Computed values

According to PET-OMat-S (machine-learned potential), TiMoC (P3m1) (remark: without LO-TO splitting) has a highest phonon wavenumber at q = 0 (without LO–TO splitting) of 680 cm⁻¹.